Simulation summary

rev-vdW-DF2 gives c-[CCCH(O)CHCHCH]* → CHCHCHCCCHO* on Ru(10-11) a dTS(C–C) of the breaking bond of 1.88 angstrom, a magnitude of the imaginary frequency at the transition state in the rigid-slab approximation of 439 cm-1, a q_Bader(ads) at the TS of -1.34 e and a ZPVE correction to the forward barrier height of -0.12 eV.